DFT results

Calculations on magnesium mercury selenide (Mg2HgSe3) [#36] with r2SCAN+rVV10 yield a rigidity modulus of 15 GPa and a tensile modulus of 41 GPa.

Calculations on AgHf12Sn3O32 [P1] with r²SCAN yield a formation energy of -3.1 eV atom⁻¹.

Calculations on rubidium silver antimonide (RbAg3Sb2) [#12] with r²SCAN yield a rigidity modulus of 13 GPa and a tensile modulus of 35 GPa.

With r²SCAN, we obtain for a (210)-oriented surface of tantalum nickel silicide (TaNiSi) [#62] an Ead of N using r²SCAN of -1.59 eV.

Calculations on Ag2SiS3 [#14] with HSE06 with spin-orbit coupling where it matters, at 300 K yield a hole density-of-states effective mass (HSE06) of 2.73 mₑ.

Calculations on a (21-30)-oriented surface of titanium tin nitride (Ti6Sn2N) [#164] with r²SCAN yield a work function of 3.8 eV.

With the study of a defect (r2SCAN+rVV10, against HSE06's band edges, with one trapped carrier's self-interaction removed), we obtain for interstitial Ag in AgMg2AlTe4 [I-42m] a defect formation enthalpy at mid-gap EF under the growth conditions most favourable to the defect of 1.08 eV and a formation energy of the interstitial with the Fermi level at midgap, referenced to the pure element of 1.08 eV.

With r²SCAN, we obtain for Ag8Au(BC4N4)7(CN)4 [#8] a bulk elastic modulus of 11 GPa.

Calculations on a (110)-oriented surface of Fe-Co compound Fe11Co5 [#123] with r²SCAN yield an Ead of O using r²SCAN of -1.25 eV, an Ead of N using r²SCAN of -1.12 eV and an E_ads(N) − E_ads(O) (r2SCAN) of 0.126 eV.

Calculations on Ca2CuO3 [Immm] with r2SCAN+rVV10 yield a largest atomic magnetic moment of 0.48 Bohr magnetons, a magnetisation μ0M of 0.00 T and a magnetic energy difference ΔE = E_other − EFM (lowest-energy other order) of -85 meV per magnetic atom. Measurements on it find an ordered moment of 0.1 μB (for Cu, approximate value).

Calculations on titanium iridium sulfide (Ti15IrS32) [#160] with r²SCAN yield a formation energy of -1.4 eV atom⁻¹.

With r2SCAN+rVV10, we obtain for interstitial As in Ge2AsTe6 [C2/c] an E_bind (single As interstitial) of -0.33 eV, an effective volume of one added arsenic atom of 67.6 Å3 and a total magnetic moment of the cell with one extra As atom relative to the pristine cell of 0.00 Bohr magnetons.

Calculations on niobium telluride (Nb3Te4) [#176] with PBEsol yield a rigidity modulus of 43 GPa and a tensile modulus of 107 GPa.

With a fit to the RPA's screening (on r2SCAN's bands), we obtain for ordered ZnTe0.8Se0.2 [#156] a reciprocal screening length of 1.17 Å⁻¹.

With r²SCAN, we obtain for a (010)-oriented surface of magnesium zinc telluride (MgZn2Te3) [#9] (remark: on (010), C next to Zn, H to Te and Zn) an Ea(CH4* dissociation, r2SCAN) of 2.19 eV, a dissociative adsorption barrier of gas-phase CH4 (r2SCAN) of 2.032 eV and a transition-state (TS) energy for CH4 splitting at the r2SCAN level of 2.03 eV.

Calculations on lead niobium oxide (Pb3Nb4O13) [#160] with r²SCAN yield a formation energy of -2.5 eV atom⁻¹.